Calculated properties

[optB86b-vdW] P4Si2Ta (R3m): E_f = -0.3 eV atom⁻¹
[HSE06] YIn11N12 (Cm), carriers: electrons: HSE06 electron effective mass along the lightest direction = 0.12 m₀, maximum eigenvalue of the electron effective mass tensor at the HSE06 level = 0.12 m₀, assured conduction-band density of states effective mass at the HSE06 level = 0.11 m₀, HSE06 Fermi surface complexity factor for electrons = 0.9, assured HSE06 conduction-band complexity factor = 0.9, smallest HSE06-calculated vertical energy difference between the electron band and the next band near the CB edge = 3 eV
[r2SCAN] MgNaScSe2Te (R3m): total magnetic moment per atom = 0.0 Bohr magnetons per atom
[HSE06 with spin-orbit coupling] HgSe4W2 (P-3m1): E_g,dir − E_g (HSE06+SOC) = 0.30 eV, E_g(HSE06) − E_g(HSE06+SOC) = 0.13 eV
[r2SCAN] AlAs3MgNa4 (P21/c): total magnetic moment per atom = 0.0 Bohr magnetons per atom
[r²SCAN, quasi-harmonic to first order] NbCu3 (Cmcm): average linear CTE at 300 K (r2SCAN) = 11.1 ppm/°C, r²SCAN mean coefficient of linear thermal expansion (CLTE) between 300 and 1000 K = 11.7 ppm/°C, Grüneisen γ (300 K, r²SCAN) = 1.88, α_V B_T (300 K, r²SCAN) = 5.67 MPa/K
[r2SCAN] Co2Fe3 (I4/mmm): volume per atom = 12 Å³/atom
[Boltzmann equation in PET-MAD, on a structure that the potential relaxed and DFT didn't] AlAsSeZn (Pmm2), temperature: 300: average lattice thermal conductivity at 300 K from the Boltzmann transport equation with a machine-learned potential = 17.88 W/(m K), phonon thermal conductivity in the direction of highest conductivity at 300 K from Boltzmann transport calculations with an ML potential = 21.34 W/(m K), LTC in the most thermally resistive direction at 300 K from the phonon Boltzmann equation with MLIP force constants = 14.88 W/(m K), max/min LTC anisotropy at 300 K (MLIP-BTE) = 1.43, isotopically pure mean κ_L at 300 K (MLIP, BTE) = 18.37 W/(m K), mean ratio of phonon linewidth to phonon frequency at 300 K from the Boltzmann equation with MLIP force constants = 1.01 %